MgHg2ZnTe4 (space group Pm) (at 3 GPa) was studied in DFT-PBEsol, where its cell parameter a equals 7.601 Å, its cell length b equals 4.429 Å, its cell length c equals 7.717 Å, its D_calc equals 6.799 g cm⁻³, its mean NN distance equals 2.666 Å and its mean Hg-site bond distance (CN = 4) equals 2.755 Å.
Within DFT-PBEsol, Co3 Fe1 Ni3 Pt1 (space group No. 25) (+1.2% uniaxial strain along [010]) is found to have a cell parameter a of 2.532 Å, a cell length b of 8.184 Å, a cell length c of 4.358 Å, a D_calc of 11.10 g cm⁻³, a mean NN distance of 2.461 Å and a shortest Co nearest-neighbour distance of 2.434 Å.
Mo1 Re1 S8 W2 (space group No. 25) (+0.75% biaxial strain in the (010) plane) was studied in PBE+D3(BJ), where its cell parameter a equals 3.170 Å, its cell length b equals 12.03 Å, its cell length c equals 5.497 Å, its D_calc equals 7.180 g cm⁻³, its mean NN distance equals 2.399 Å and its shortest S nearest-neighbour distance equals 2.376 Å.
Within PBE+D3(BJ), Cu1 Ga1 O2 (space group No. 99) is found to have a cell parameter a of 3.937 Å, a cell length c of 3.185 Å, a D_calc of 5.558 g cm⁻³ and a mean NN distance of 1.996 Å. Measurements on Cu1 Ga1 O2 (R-3m) find a density of 6.034 g/cm³ (X-ray).
ordered Ta0.5Nb0.5ZrO4 (space group No. 115) (at 5 GPa) was studied in DFT-PBEsol, where its cell parameter a equals 3.540 Å, its cell length c equals 9.986 Å, its D_calc equals 7.753 g cm⁻³, its mean NN distance equals 2.063 Å, its shortest Zr nearest-neighbour distance equals 2.065 Å and its longest Zr bond length in the first coordination shell equals 2.324 Å.
In4 O4 S1 Se1 (space group No. 187) (+1% biaxial strain in the (0001) plane) was studied in DFT-r2SCAN, where its cell parameter a equals 3.707 Å, its cell length c equals 13.05 Å, its D_calc equals 6.783 g cm⁻³, its mean NN distance equals 2.334 Å, its shortest In nearest-neighbour distance equals 2.209 Å and its longest In bond length in the first coordination shell equals 2.254 Å.
Within DFT-PBEsol, Ca1 Pb1 Pd2 Zr1 (space group No. 65) (at 1 GPa) is found to have a cell parameter a of 10.54 Å, a cell length b of 11.02 Å, a cell length c of 3.511 Å, a D_calc of 8.980 g cm⁻³, a mean NN distance of 2.790 Å and a shortest Pb nearest-neighbour distance of 2.997 Å.
C1 N2 Nb4 Si1 (space group No. 12) was studied in DFT-PBE, where its cell parameter a equals 10.33 Å, its cell length b equals 3.094 Å, its cell length c equals 6.952 Å, its D_calc equals 6.693 g cm⁻³, its mean NN distance equals 2.201 Å and its lattice parameter β (conventional cell) equals 100.9 °.
Fe1 Pd1 (space group No. 194) (-2% biaxial strain in the (0001) plane) was studied in DFT-PBEsol, where its cell parameter a equals 2.620 Å, its cell length c equals 8.684 Å, its D_calc equals 10.44 g cm⁻³, its mean NN distance equals 2.620 Å, its shortest Fe nearest-neighbour distance equals 2.620 Å and its longest Fe bond length in the first coordination shell equals 2.646 Å.
Within DFT-PBEsol, a free-standing 2D crystal of Nb1 S4 Sn1 is found to have a cell parameter a of 3.494 Å, a cell length b of 6.404 Å, a mean NN distance of 2.483 Å, a thickness between the outermost atoms of 2.887 Å, a shortest S nearest-neighbour distance of 2.457 Å and a longest S bond length in the first coordination shell of 2.618 Å.
Within rev-vdW-DF2, Ga1 Ge2 Sb1 Te5 (space group No. 156) is found to have a cell parameter a of 4.200 Å, a cell length c of 16.73 Å, a D_calc of 6.335 g cm⁻³ and a mean NN distance of 2.929 Å.
Al4 Ga1 In1 N6 (space group No. 8) was studied in DFT-PBE, where its cell parameter a equals 16.76 Å, its cell length b equals 3.204 Å, its cell length c equals 5.202 Å, its D_calc equals 4.475 g cm⁻³, its mean NN distance equals 1.925 Å and its lattice parameter β (conventional cell) equals 90.20 °.